Calculations on SrCa3S4 (P4/mmm) with PBEsol yield a theoretical smallest direct gap of 2.184 eV.
Calculations on AlNbPd (I4mm) with SevenNet-l3i5 (machine-learned potential) yield a modulus of rigidity (Hill average) of 36.62 GPa, a Young's modulus E in the Hill approximation of 102.5 GPa, a single-crystal elastic constant C11 of 184.8 GPa, a single-crystal elastic constant C12 of 157.7 GPa, a single-crystal elastic constant C13 of 155.8 GPa and a single-crystal elastic constant C33 of 222.3 GPa.
With AM05, we obtain for Ba2H2S (P-3m1) a volume of 25.4 Å³ per atom.
Calculations on Ba3Zn2Sb4 (C2/m) with HSE06 yield a lowest optical-branch frequency at the BZ center (negative for an imaginary mode) of 49.58 cm-1.
Calculations on BaInSnZn2 (I-4m2) (on the lattice of BaAu2InSn) with HSE06 yield a density of states N(E) averaged over approximately E_F ± 0.2 eV of 0.352 states/eV per atom.
With HSE06, we obtain for GaMgNiSr (R3m) a density of states N(E) averaged over approximately E_F ± 0.2 eV of 0.453 states/eV per atom and an average electron speed at the Fermi level of 6.292 10⁵ m/s.
With TM, we obtain for AlB4N5 (I-4) (+3% biaxial strain in the (001) plane) an elastic strain energy of 22.82 meV/atom and a direction-averaged in-plane stress σ_ip (positive for tension) of 17.88 GPa.
With WC, we obtain for Ag2YZn2 (I4/mmm) (+2.4% biaxial strain in the (110) plane) a volume of 19.3 Å³ per atom.